crystal & symmetry & system & theory & remark & result \\
\hline
HfAlC2 & P4/mmm & Sn substituting for Al, 1 in 8 & r2SCAN & - & density of states within about 0.4 eV of the Fermi level 0.487 states/eV per atom \\
Sr₂LaMn₂O₇ & #139 & neutral vacant O site (Va_O) (site 1 of 3), 48-atom cell & PBEsol & - & density of states within about 0.4 eV of the Fermi level 0.177 states/eV per atom; spin polarisation near the Fermi level 33.31 %; net spin moment of the cell 29.38 μB; largest spin moment on one atom 3.121 μB \\
Y₃Ag₂Al & #164 & neutral Y-on-Al antisite defect (Y_Al), 36-atom cell & PBEsol & - & density of states within about 0.4 eV of the Fermi level 0.957 states/eV per atom \\
SrZn₃Ga & #107 & Sn dopant on a Ga site (Sn_Ga), 1 in 5 & r2SCAN+D3(BJ) & - & density of states within about 0.4 eV of the Fermi level 0.389 states/eV per atom \\
HfCoNi₄ & #216 & neutral vacant Hf site (Va_Hf), 24-atom cell & PBEsol & - & density of states within about 0.4 eV of the Fermi level 1.405 states/eV per atom; spin polarisation near the Fermi level -53.19 %; net spin moment of the cell 12.25 μB; largest spin moment on one atom 1.828 μB \\
MgNi₄Sb & #216 & - & MS-B86bl & - & density of states within about 0.4 eV of the Fermi level 0.918 states/eV per atom \\
Ta₅V₅Si₆ & #38 & neutral vacant Ta site (Va_Ta) (next to 5 Si, 6 Ta and 4 V), 32-atom cell & r2SCAN & - & density of states within about 0.4 eV of the Fermi level 0.605 states/eV per atom \\
AlB2-type WB₂ & #191 & - & MN12-SX & - & density of states within about 0.4 eV of the Fermi level 0.352 states/eV per atom \\
SrLaAg₂Ge₂ & #164 & neutral C interstitial (Cᵢ), 24-atom cell & HSE06 & - & density of states within about 0.4 eV of the Fermi level 0.348 states/eV per atom \\
LaIrZn & #62 & - & rev-vdW-DF2 & - & density of states within about 0.4 eV of the Fermi level 0.513 states/eV per atom \\
AlB2-type MgB₂ & #191 & Bi dopant on a Mg site (Bi_Mg), 12.5% Bi & r2SCAN+SOC & - & density of states within about 0.4 eV of the Fermi level 0.201 states/eV per atom \\
LaRuIrAsP & C2221 & - & OFR2 & - & density of states within about 0.4 eV of the Fermi level 0.505 states/eV per atom \\
MnCu₄ZnAl₂ & #123 & Hg dopant on an Al site (Hg_Al) (next to 8 Cu and 4 Mn), 1 in 8 & PBEsol & - & density of states within about 0.4 eV of the Fermi level 0.386 states/eV per atom; spin polarisation near the Fermi level -23.82 %; net spin moment of the cell 13.09 μB; largest spin moment on one atom 3.286 μB \\
Li₈Pb₃ & #12 & Cd dopant on a Pb site (Cd_Pb) (14-fold site), 1 in 9 & r2SCAN & - & density of states within about 0.4 eV of the Fermi level 0.247 states/eV per atom \\
Ni₈Au & #139 & - & PBEsol & - & density of states within about 0.4 eV of the Fermi level 1.514 states/eV per atom; spin polarisation near the Fermi level -63.31 %; largest spin moment on one atom 0.610 μB \\
Sc₆PtSn₂ & #157 & neutral Pt self-interstitial (Ptᵢ), 27-atom cell & r2SCAN & - & density of states within about 0.4 eV of the Fermi level 0.985 states/eV per atom \\
Nb10Si7 & P-31m & neutral Nb vacancy (site 2 of 3), 34-atom cell & HSEsol & doubtful: the average over energy may be far from the value at the Fermi level itself, and can even change the other way & density of states within about 0.4 eV of the Fermi level 0.381 states/eV per atom \\
TiTa₃Nb₂C₃ & #156 & W dopant on a Ta site (W_Ta) (site 1 of 3), 1 in 12 & OFR2 & - & density of states within about 0.4 eV of the Fermi level 0.469 states/eV per atom \\
NbWSe₂Te₂ & #8 & Bi dopant on a Se site (Bi_Se) (site 1 of 4), 25% Bi & HISS & doubtful: the average over energy may be far from the value at the Fermi level itself, and can even change the other way & density of states within about 0.4 eV of the Fermi level 0.397 states/eV per atom \\
Sc₃Ni₇B₂ & #12 & neutral N interstitial (Nᵢ), 36-atom cell & r2SCAN & - & density of states within about 0.4 eV of the Fermi level 0.509 states/eV per atom \\
Ti₅V₃C₂N₂ & #8 & - & PBEsol & - & density of states within about 0.4 eV of the Fermi level 0.573 states/eV per atom \\
CaPdZn11 & P-1 & Al substituting for Zn (next to 1 Ca, 1 Pd and 12 Zn), 1 in 22 & r2SCAN & - & density of states within about 0.4 eV of the Fermi level 0.302 states/eV per atom \\
MnAl & #221 & Ni dopant on an Al site (Ni_Al), 1 in 16 & r2SCAN & - & density of states within about 0.4 eV of the Fermi level 0.631 states/eV per atom; spin polarisation near the Fermi level -22.63 %; net spin moment of the cell 46.67 μB; largest spin moment on one atom 3.018 μB \\
Mg₇In & #225 & Sn dopant on an In site (Sn_In), 1 in 8 & HSEsol & - & density of states within about 0.4 eV of the Fermi level 0.357 states/eV per atom \\